According to ωB97X-D3(BJ), the transition state of the gas-phase silylation NiCp(NO) + SiH4 → Ni(SiH3)(NO) + CpH (singlet path) (remark: spin-contaminated) has a breaking Ni–C bond length of 2.08 Å, an order of the breaking nickel-carbon bond from Mayer analysis of 1.54, a breaking H–Si bond length of 2.73 Å, an order of the breaking hydrogen-silicon bond from Mayer analysis of 0.07, a Ni-Si distance (forming bond) of 2.26 Å and a Ni–Si Mayer bond order (forming bond) of 0.77.

According to rev-vdW-DF2, the reaction Rh(PF3)2* → Rh(PF3)* + PF3* on Si-terminated MnP-type RhSi(011) (axes b < a < c) precovered with 12.6 Si per nm² (1.58 nm² cell) (remark: this method puts whole depositions too far uphill; the search may have missed a lower arrangement of the layer) has a ΔE_r (each adsorbed species calculated separately) of -0.09 eV.

At the LC-ωPBE-D3(BJ)/SMD//B3LYP-D4 level, the aqueous cleavage of the Si-O bond of Si(C(CH3)3)(CH3)2-OSiH3 (a cluster model of a silylated oxide or low-k film) by F⁻ (1 M etchant, 3 more waters treated explicitly, associative channel) (remark: this method missed its lab check; the change with temperature is unreliable) shows a log10 of the per-bond transition state theory rate in s⁻¹ at 80 °C in 1 M etchant of -6.9.

According to r2SCAN, the Be-Fe pair (Be_{Ga}–Fe_{Ga}) in beta-Ga2O3 in C2/m (charge 0, at a 6-fold site of Ga and a 4-fold site of Ga, C1 symmetry, atom: the defect's Be, with 3 O as neighbours) has an Einstein frequency along the stiffest axis (all other atoms fixed) of 797 cm⁻¹, an Einstein-oscillator wavenumber ν̃_E for one atom vibrating along its second-stiffest axis in an otherwise rigid lattice of 713 cm⁻¹ and a single-atom vibrational frequency in the softest direction with all other atoms frozen of 370 cm⁻¹.

At the r2SCAN level, a Ga atom (bonded to 4 O; 2.88 Å from the defect) at an O vacancy with one H 2.4 Å away (charge -1; as H on metal; the missing O was bonded to 2 Ga and 1 Zn; the metals nearest to the vacant site are Ga at 1.5 Å, Zn at 1.7 Å, Ga at 2.1 Å, Ga at 2.6 Å and Ga at 2.9 Å) in a-Ga-Zn-O (cation ratio Ga:Zn = 5:1) (remark: such values missed their lab check; a learned potential made the glass; metals trap two of the electrons) shows a NQCC C_Q for Ga-71 of 13.2 MHz and an asymmetry parameter η of the electric field gradient tensor of 0.62.

According to r2SCAN on r2SCAN+rVV10 geometries, W-site-doped 2H-WSe2 (P63/mmc) with an atomic ratio Fe/(W + Fe) of 4.17% (6.7×10²⁰ cm⁻³) (bulk layered host, neutral dopant superlattice, pristine r2SCAN+rVV10 lattice constants, dopant site symmetry -6m2, without spin-orbit coupling) (remark: not checked against measurements; another form is close in energy, and other methods may prefer it; the valence band edge is ill-defined) has a calculated band-centre energy of the second-lowest majority-spin gap-state band, referenced to the VBM of 0.53 eV, a calculated lower band edge of the next-to-lowest majority-spin impurity band in the gap, above E_V of 0.39 eV, a calculated upper edge of the second-lowest majority-spin in-gap impurity band relative to the VBM of 0.71 eV, an occupation fraction of the 2nd-lowest majority-spin gap-state band of 0.0 %, a percentage of the second-lowest majority-spin gap impurity band residing on the Fe atom of 6 % and a share of the second-lowest majority-spin intragap impurity band carried by the host atoms adjacent to the Fe dopant of 14 %.

According to PBEsol, the C-vacancy pair (C_{i}–V_{Rh}) in Rh2Si in Pnma (Rh vacancy at Wyckoff 4c, nearest Si neighbor at 2.39 Å) (remark: not checked against measurements) has a formation energy above that of the most favorable C site, at the Rh-rich extreme where the formation energy of a native defect falls to zero of 3.32 eV, a formation energy above that of the most favorable C site, at the Si-rich extreme where the formation energy of a native defect falls to zero of 0.30 eV and an E_f − E_f,min for C sites at mid-range chemical potentials of 1.25 eV.

According to optB88-vdW on rev-vdW-DF2 geometries, an ordered monolayer of the alkyne C10H18 (R-C≡CH → RCC* + ½ H2, R = octyl) on adsorbate-free Rh(111) surface (remark: this kind of calculation missed its lab check) has a surface density that minimises the energy per adsorbed molecule (4.02, 4.6 and 5.36 compared) of 4.02 molecules/nm².

At the PBEsol level, KTaO3 in Pm-3m (cubic perovskite structure, relaxed shear deformation along [1-10] on (110)) (remark: past the first instability in r2SCAN) shows a τ_true at shear strain γ = 1.4% of 2.64 GPa, a τ_true at shear strain γ = 3.5% of 6.54 GPa, a τ_true at shear strain γ = 7% of 12.7 GPa, a τ_true at shear strain γ = 10.5% of 18.3 GPa, a τ_true at shear strain γ = 14% of 22.8 GPa and a τ_true at shear strain γ = 17.5% of 26.4 GPa.

At the r2SCAN+rVV10 level, a top Cr atom (originally bonded to 5 F) carrying 2 hfac (the surface has 2 F fewer) on CrF3(01-12) at its fivefold site (1.27 nm² cell) (remark: a state may be metastable) shows a Bader charge q of the chromium atom of 2.06 e, a Q_Bader(ligands, total) of -1.26 e, a distance the Cr atom is displaced outwards of 0.20 Å, a shortest chromium–surface bond length of 1.88 Å and a number of bonds still linking the Cr atom to the surface of 4.

According to PBEsol on HSE06 geometries, the Li-F pair (Li_{Ga}–F_{i}) in wurtzite GaN (charge -2, spin 1/2, about Cs symmetry, nucleus: Ga with 4 N at 1.95 to 1.97 Å, 2.66 Å from the atom with the most spin) (remark: the isotropic part lacks core polarization) has a ⁶⁹Ga isotropic hyperfine coupling of -17.6 MHz and a Ga-69 dipolar hyperfine constant A_dip (A∥ = A_iso + 2A_dip) of 1.08 MHz.

At the ωB97M-V on a saddle from the learned potential OrbMol-v2 level, the bimolecular gas-phase abstraction step GeH3 + TaBr5 → GeH3Br + TaBr4 (remark: not checked against measurements; DFT didn't confirm this saddle; strong spin-orbit coupling is left out) shows a saddle-point electronic energy relative to the reactant asymptote on the doublet potential energy surface of -55.9 kJ/mol.

According to r2SCAN-D4//ωB97X-D3(BJ), GeCl4 + SiHCl → GeCl3SiHCl2 (insertion, gas phase) has a molar reaction enthalpy Δ_rH at T = 298 K of -255.4 kJ/mol.

At the G0W0@ωB97X-D3(BJ)//ωB97X-D3(BJ) level, gaseous FeCpH (name: (cyclopentadienyl)hydridoiron) (remark: not checked against measurements) shows a vertical ionization energy from occupied level 7 (counted from the HOMO, degenerate levels as one) of 12.0 eV, a vertical ionization energy from occupied level 8 (counted from the HOMO, degenerate levels as one) of 12.5 eV, a vertical ionization energy from occupied level 9 (counted from the HOMO, degenerate levels as one) of 13.5 eV, a vertical ionization energy from occupied level 10 (counted from the HOMO, degenerate levels as one) of 13.5 eV, a vertical ionization energy from occupied level 11 (counted from the HOMO, degenerate levels as one) of 13.9 eV and a vertical ionization energy from occupied level 12 (counted from the HOMO, degenerate levels as one) of 14.1 eV.

At the PBEsol on HSE06 geometries level, the N-N pair (N_{O}–N_{O}) in zircon-type HfSiO4 (charge -1, spin 1/2, about C1 symmetry, nucleus: O with 1 Si at 1.62 Å and 2 Hf at 2.18 to 2.23 Å, 2.85 Å from the atom with the most spin) (remark: this charge is never the stable one; the sign means little, as η is near 1) shows an oxygen-17 quadrupole coupling constant (QCC) of 2.47 MHz.

At the HSE06 level, C on N's site next to S on N's site in wurtzite AlN in P63mc (charge +1, spin 1/2, about Cs symmetry, nucleus: Al with 4 N at 1.88 to 1.90 Å, 4.76 Å from the atom with the most spin, mean of 2 alike) shows an e²qQ/h of ²⁷Al of 2.48 MHz, a η_Q of 0.33, a spin density integrated over the atom's Voronoi cell of 0.004 electrons, a PAW-sphere p spin population of the atom of 0.002 electrons and an integrated d spin density inside the atomic PAW sphere of 0.001 electrons.